Simulation summary

Ru(acac)2(CO)2 adsorbed on Ru(0001), acac: acetylacetonate / rev-vdW-DF2 / nearest-neighbor distance from adsorbate Ru to surface Ru 2.90 Å / shortest adsorbate-to-substrate O–Ru bond distance 2.08 Å / shortest adsorbate-to-substrate C–Ru bond distance 1.91 Å / shortest adsorbate-to-substrate H–Ru bond distance 1.86 Å / length of the longest C-C bond within the adsorbed species 1.51 Å / longest Ru–O bond in the adsorbed species 2.15 Å